r²SCAN+rVV10 predicts that a surface Mo atom (bonded to 10 Mo, and to S of the adsorbate; level with the adsorbate-free surface's top heavy atom; one of 2 alike) beside reacted SO2 (split into 2 × O (on Mo) and S (on Mo)) on pristine Mo(110) (θ = 0.89 nm⁻²) (remark: other products may be lower) has a shortest bond length Mo-Mo of 2.65 Å, a longest bond length Mo-Mo of 3.34 Å and a bond length Mo-S (to the adsorbate) of 2.38 Å.